| formula | space group | system | functional | ionization energy [eV] |
|---|---|---|---|---|
| Ca3N2 (calcium nitride) | P-3m1 | (10-11) face, slab thickness = 14.8 Å | PBEsol | 2.45 |